Y0.375Gd0.625TiO3 (Pnma), random alloy | r²SCAN+U | alloy mixing energy E_mix 0.5 meV/atom | regular-solution interaction parameter 0.012 eV per shared site | net magnetic spin moment μ_spin 0.68 μB per atom | ρ 6.42 g/cm3 | relative excess volume V^E/V_Vegard 0.0 %
RhMn0.25In0.75 (Pm-3m, no. 221), chemically disordered alloy | r2SCAN | alloy mixing energy E_mix -33.8 meV/atom | regular-solution interaction parameter -0.360 eV per shared site | ρ 10.6 g/cm3 | relative excess volume V^E/V_Vegard 0.5 %